Q: What does r²SCAN + spin-orbit coupling give for Mg₂Ir₅ZnB₂ [P4/mbm, #127] (cell and coordinates from the r²SCAN meta-GGA)?
A: The average Fermi velocity is 5.99 ×10⁵ m/s.

Q: What does LAK give for Nb₅Te₄ [I4/m, #87] (cell and coordinates from the r²SCAN meta-GGA)?
A: The average Fermi velocity is 3.89 ×10⁵ m/s.

Q: What does PBEsol give for Ni3Sn-type Mg₀.₇₅Cd₀.₂₅ (cell and coordinates from the r²SCAN meta-GGA)?
A: The average Fermi velocity is 10.2 ×10⁵ m/s.

Q: What does HSE06 give for Pt5CdP [P4/mmm] (r2SCAN structure)?
A: The average Fermi velocity is 7.55 ×10⁵ m/s.

Task: estimate the HSE06 result for SrCu2Sb2 [P4/nmm] (r2SCAN structure).
Answer: average Fermi velocity 10.3 ×10⁵ m/s

Q: What does HSE06 give for InTaS₂ [P6̄m2, #187] (cell and coordinates from the r²SCAN meta-GGA)?
A: The average Fermi velocity is 7.27 ×10⁵ m/s.

Q: What does LAK give for LiSn [P2/m, #10] (r2SCAN-relaxed structure, b < a < c)?
A: The average Fermi velocity is 12.1 ×10⁵ m/s.

Q: What does PBEsol give for Sc₄NCl₆ [Pbam, #55] (structure optimized with r2SCAN, axes chosen so that b > a > c)?
A: The average Fermi velocity is 2.83 ×10⁵ m/s.

Q: What does LAK give for AlB2-type NbB2 [P6/mmm] (r2SCAN structure)?
A: The average Fermi velocity is 9.29 ×10⁵ m/s.

Q: What does LAK give for La₂C₂Cl [C2/c, #15] (r2SCAN-relaxed structure, b < c < a)?
A: The average Fermi velocity is 6.82 ×10⁵ m/s.

Task: estimate the r²SCAN + spin-orbit coupling result for LiRhSn₄ [I4/mcm, #140] (cell and coordinates from the r²SCAN meta-GGA).
Answer: average Fermi velocity 7.05 ×10⁵ m/s

Task: estimate the r²SCAN + spin-orbit coupling result for TlSr2CaCu2O7 [P4/mmm] (r2SCAN structure).
Answer: average Fermi velocity 4.87 ×10⁵ m/s